We ran r²SCAN on a neutral P-on-Al antisite (site 1 of 2) in Ga4Al2PAs5 [P1] (24-atom cell) and found that its mean outward shift of the defect site's first shell of neighbours is 0.010 Å and its largest shift of a host atom is 0.089 Å.

We ran SOGGA on the (100) surface of RbMoPO5Cl [P4/nmm] (t_film = 6.5 Å) and found that its magnetic moment is 0.11 μB/atom.

When the (010) surface of Pd6Cu5Ge [Cmmm] (t_film = 6.3 Å) is calculated with PBEsol, the computed band gap is 0.00 eV.

We ran HISS on the (100) surface of Sr2MnO3Cl [P4/nmm] (t_film = 5.8 Å) (remark: doubtful: this k-mesh is coarse for a metal) and found that its ionization potential is 4.99 eV.

When BeCdHgS3 [P3m1] is calculated with HSE06, the volume is 21.8 Å³/atom.

When Se substituting for Te (site 1 of 2) in mitrofanovite Pt3Te4 [R-3m] (1 in 16) is calculated with PBEsol, the substitution energy is 0.12 eV.

We ran r²SCAN on a neutral rhodium monovacancy (8-fold site) in Hf3Rh4In [R-3m] (32-atom cell, μ_i = μ_i(pure element)) and found that its formation energy is 1.51 eV.

When a neutral vanadium monovacancy (7-fold site) in trivanadium heptoxide (V3O7) [Pmmn] (40-atom host supercell) is calculated with BEEF-vdW, the net spin moment of the cell is 1.001 μB and the largest spin moment on one atom is 0.827 μB.

When the (100) surface of BaAg5Zn2 [Immm] (t_film = 10.4 Å) is calculated with N12, the density of states within about 0.2 eV of the Fermi level is 0.422 states/eV per atom.

When WCo5Al4 [P4/mmm] is calculated with SG4, the density of states within about 0.2 eV of the Fermi level is 0.461 states/eV per atom.

We ran mBJ on a gallium dopant on a tin site in MgPbSnSe3 [P3m1] (on 1 of 4 sublattice sites) (remark: doubtful: the moment doesn't fit the electron count, so bands are partly filled on this k-mesh) and found that its net spin moment of the cell is 0.889 μB and its largest spin moment on one atom is 0.235 μB.

We ran SevenNet-l3i5 (machine-learned potential) on N substituting for S in ZrS [P4/nmm] (1 in 16) and found that its substitution energy is -0.65 eV.

We ran r²SCAN on a magnesium dopant on an aluminum site in MoSi2-type Au2Al (on 1 of 9 sublattice sites) and found that its density of states within about 0.4 eV of the Fermi level is 0.230 states/eV per atom.

We ran HISS on a 2D sheet of niobium disulfide (NbS2) [R3m] (2-layer-thick film) and found that its density of states within about 0.2 eV of the Fermi level is 0.496 states/eV per atom.

When the (010) surface of VMoAs4 [Cm] (t_film = 8.2 Å) is calculated with r2SCAN+SOC (remark: doubtful: it includes the strain energy of another functional's geometry), the surface energy is 1.45 J/m2.

When an iron dopant on a manganese site in MnCo2 [Fd-3m] (on 1 of 8 sublattice sites) is calculated with HSE06, the substitution energy is 0.14 eV.

When a neutral Al vacancy (next to 6 Al and 8 Sc) in Sc4IrAl3 [Pmmm] (32-atom cell) is calculated with r2SCAN+SOC, the density of states within about 0.4 eV of the Fermi level is 0.445 states/eV per atom.

When MgZnAl [P-62m] is calculated with BLYP, the density of states within about 0.4 eV of the Fermi level is 0.345 states/eV per atom.

When a neutral strontium monovacancy (site 2 of 2) in Sr3HfFe2O9 [P-3m1] (45-atom cell, μ_i = μ_i(pure element)) is calculated with HSE06 (remark: doubtful: it includes the strain energy of another functional's geometry), the formation energy is 9.02 eV.

We ran vdW-DF-cx on IrPtGe [F-43m] and found that its density of states within about 0.4 eV of the Fermi level is 0.342 states/eV per atom.

We ran WC on the neutral silicon self-interstitial in V2SiN2S2 [P-6m2] (28-atom cell, μ_i = μ_i(pure element)) (remark: doubtful: it includes the strain energy of another functional's geometry) and found that its formation energy is 6.86 eV.

When a (001) film of TiNiAl2 (about 12 Å thick (on the ordered crystal's own axes), with Cu for the outermost Al) is calculated with PBEsol, the density of states within about 0.2 eV of the Fermi level is 0.634 states/eV per atom.

When a selenium dopant on an oxygen site in Sr4IrO6 [R-3c] (on 1 of 24 sublattice sites) is calculated with HSE06 (remark: doubtful: the cell isn't fully relaxed), the computed widest gap near the Fermi level is 1.627 eV, the computed gap between filled and empty levels is 1.389 eV, the net spin moment of the cell is 4 μB and the largest spin moment on one atom is 0.591 μB.

We ran vdW-DF2 on a thin (110)-oriented layer of AuAg8 (thickness ≈ 12 Å, indexed as {100} in the underlying cubic cell, In substituted for the outermost Ag) and found that its work function is 4.14 eV.